Task: estimate the rVV10 result for TlIn₃H₄Te₄ [No. 1] (remark: without LO-TO splitting).
Answer: highest Γ-point phonon frequency 4226 cm-1

Task: estimate the PET-OMat-S (machine-learned potential) result for NbPtSi (niobium platinum silicide) [No. 186].
Answer: bulk modulus B0 184 GPa